Computed values

Formula	Space group	Case	Functional	Remark	Surface formation energy [J m⁻²]
Ni3MnFe2O8	Imma, orthorhombic	(001) facet	r2SCAN meta-GGA	-	1.57
FeNiAs2	P2_1/m, monoclinic	(101) facet	r2SCAN meta-GGA	-	0.89
stannite Cu2HgSiTe4	I-42m, tetragonal	(103) facet	r2SCAN+rVV10	-	0.53
Cs2MgAu4	Pnma, orthorhombic	(101) facet	r2SCAN meta-GGA	-	0.29
CrWF6	R32	(11-26) surface	r2SCAN+U	may be polar	0.98
GeTcO4	P2/c, monoclinic	(10-1) facet	r2SCAN meta-GGA	-	1.48
ZnGa2S4	R3m	(0001) surface	r2SCAN meta-GGA	-	0.12
LuCuO3	P2_12_12_1, orthorhombic	(101) facet	r2SCAN+U	perhaps lowered by a distortion	1.24
SiCO4	I-4, tetragonal	(001) facet	r2SCAN meta-GGA	may be polar	0.96
Ag2ScInTe4	I-4, tetragonal	(101) facet	r2SCAN meta-GGA	may be polar	0.37
VB4	Pnnm	(010) surface	r2SCAN meta-GGA	-	2.75
ScBP2	I-42d, tetragonal	(102) facet	r2SCAN meta-GGA	-	0.66
NdTh2Sb3Te	Cc, monoclinic	(10-1) facet	r2SCAN+rVV10	may be polar	1.03
Fe3Si	Pm-3n, cubic	(211) facet	r2SCAN meta-GGA	-	2.08
AgScO2	R-3m, rhombohedral	(10-17) facet	r2SCAN meta-GGA	-	0.59
Mg2SiO4	P-3m1	(02-21) surface	r2SCAN meta-GGA	may be polar	1.63
KTiTe2	R-3m, rhombohedral	(10-14) facet	r2SCAN meta-GGA	-	0.18
CuMn2Cr2VS8	Imm2	(121) surface	r2SCAN meta-GGA	-	0.57
Na5LiB6O12	C2, monoclinic	(20-3) facet	r2SCAN meta-GGA	-	0.36
Tb2Zn3Ge5	Pm	(101) surface	r2SCAN meta-GGA	-	0.71
tetragonal SiS2	-	(110) facet	r2SCAN meta-GGA	-	0.67
LuInF6	Fm-3m, cubic	(210) facet	r2SCAN meta-GGA	-	0.82
ScFe4Si2	Pnnm	(120) surface	r2SCAN meta-GGA	-	2.16
Tb3SnB	Pm-3m, cubic	(100) facet	r2SCAN meta-GGA	-	1.12
BaIn2Sb2	R-3m, rhombohedral	(10-11) facet	r2SCAN+rVV10	-	0.64
Li4HfF8	Pnma	(110) surface	r2SCAN meta-GGA	-	0.55
magnetoplumbite-type SrAl12O19	-	(10-13) facet	r2SCAN meta-GGA	may be polar	2.36
Si3B10C	Cm, monoclinic	(10-1) facet	r2SCAN meta-GGA	may be polar	2.54
CaNbO3	Pnma	(110) surface	r2SCAN meta-GGA	-	1.35
MgAlNbWN4	P3m1, trigonal	(0001) facet	r2SCAN meta-GGA	may be polar	2.66
Zr9CoPd9Pb8Bi	P31m, trigonal	(10-12) facet	r2SCAN meta-GGA	-	1.45
Ta3CoB3	Cmcm, orthorhombic	(021) facet	r2SCAN meta-GGA	-	3.71